First-principles data

[HSE06 on r2SCAN+rVV10 geometries] polar orthorhombic (Pca21) Hf0.5Zr0.5O2 with Y on 12.5% of the cation sites and compensating vacancies on 3.12% of the O sites, (111) layer under equibiaxial strain of +2%, one Hf14Zr14Y4O62 special quasi-random cell, domain-wall-free switching through Pbcm with oxygen displaced across the cation layers (remark: not checked against measurements; the polar phase is strongly distorted): switching barrier = 207.6 meV per formula unit
[r2SCAN+rVV10] polar orthorhombic (Pca21) HfO2 with Ho on 6.25% of the cation sites and compensating vacancies on 1.56% of the O sites, stress-free cell, one SQS of composition Hf30Ho2O63, uniform +P to -P reversal, polar ↔ spacer layers (remark: not checked against measurements; another path to the same state is lower): switching barrier = 96.9 meV per formula unit
[LDA] Zn-Hf co-doped wurtzite Al0.67Sc0.33N with 8.33% Zn and 8.33% Hf on the cation sites, no applied stress, one quasirandom Al24Sc16Hf4Zn4N48 supercell, single-domain homogeneous reversal by way of the h-BN-type structure (remark: not checked against measurements): switching barrier = 14.4 meV per formula unit, energy of the reversed state relative to the start, with the dopants left in place = 4.3 meV per formula unit, spontaneous polarization (half the charge switched along c) = 80.7 μC/cm²
[r²SCAN] polar orthorhombic (Pca21) HfO2 with Y on 6.25% of the cation sites and compensating vacancies on 1.56% of the O sites, (111) film at -1% biaxial strain, one quasi-random Hf30Y2O63 cell, uniform polarization reversal with oxygen crossing the cation planes, through Pbcm (remark: not checked against measurements): switching barrier = 170.7 meV per formula unit, energy of the reversed state relative to the start, with the dopants left in place = 6.2 meV per formula unit, spontaneous polarization (half the charge switched along c) = 67.7 μC/cm²